First-principles data

PBEsol run on La-Ca-Au compound La3CaAu (#221) finished: calculated bandgap energy = 0.00 eV
PBE0 run on cadmium germanium phosphide chalcopyrite, +1% isotropic strain within the (001) plane finished: calculated bandgap energy = 2.25 eV [measured: unstrained CdGeP2 (chalcopyrite, I-42d): band gap 1.72 eV (298 K, direct)]
BLYP+D3 run on Ba1 N8 O1 Si6 (#44), -2.4% isotropic strain within the (001) plane finished: calculated bandgap energy = 4.35 eV
HSE06 run on Br1 Cl3 I2 Rb2 Sn1 (#42) finished: calculated bandgap energy = 2.29 eV